Formula, Symmetry, Case, Theory, Remark, Result
NaCl-type barium selenide, -, 1.5 GPa, vdW-DF2, -, directionally averaged hole effective mass (harmonic mean) 0.493 m_0
BST50, P4/mmm, "uniaxially strained by -2.4% along [110], zero transverse strain", PBEsol, doubtful, directionally averaged hole effective mass (harmonic mean) 1.136 m_0
gallium niobate, I-4m2, -, r2SCAN+rVV10, -, directionally averaged hole effective mass (harmonic mean) 1.237 m_0
InGa2P2As, P3m1, -, PBE, -, directionally averaged hole effective mass (harmonic mean) 0.138 m_0
TiSiO4, Cmmm, +0.5% biaxial strain in the (010) plane, LDA, -, directionally averaged hole effective mass (harmonic mean) 1.901 m_0
Cd5SnS2Se4, P3m1, -, PBE, doubtful, directionally averaged hole effective mass (harmonic mean) 1.619 m_0
CsCuO, I4/mmm, -, mBJ, doubtful, directionally averaged hole effective mass (harmonic mean) 2.086 m_0
Sc2InAlO6, R3, -1% biaxial strain in the (0001) plane, PBEsol, doubtful: two programs disagree under PBEsol, directionally averaged hole effective mass (harmonic mean) 2.707 m_0
RbSrLaTeO6, F-43m, -, SCAN, doubtful, directionally averaged hole effective mass (harmonic mean) 1.998 m_0
Sr2SeSO2, Cc, -, GLLB-SC, -, directionally averaged hole effective mass (harmonic mean) 1.515 m_0
ScSb3Se4Te2, R3m, +1% uniaxial deformation along [0001], PBE+D3(BJ), doubtful: the gap is so narrow that the bands may be inverted, directionally averaged hole effective mass (harmonic mean) 0.123 m_0
sodium hydrogen selenate, P21/c, -, r2SCAN, doubtful, directionally averaged hole effective mass (harmonic mean) 6.452 m_0
Ge4SnSiN8, R3m, -1% (0001) biaxial strain, r2SCAN, -, directionally averaged hole effective mass (harmonic mean) 0.711 m_0; strain energy per atom 3.952 meV atom⁻¹; direction-averaged in-plane stress σ_ip (positive for tension) -6.346 GPa
Mg2TiGeO6, R3, -, GLLB-SC, -, directionally averaged hole effective mass (harmonic mean) 2.026 m_0
HfZrTi2S8, P3m1, -, r2SCAN, doubtful: the gap is so narrow that the bands may be inverted, directionally averaged hole effective mass (harmonic mean) 0.538 m_0
MgHfSi2O7, C2, -2.4% biaxial strain in the (010) plane, r2SCAN+D3(BJ)-ATM, -, directionally averaged hole effective mass (harmonic mean) 2.566 m_0; strain energy per atom 10.56 meV atom⁻¹; direction-averaged in-plane stress σ_ip (positive for tension) -6.252 GPa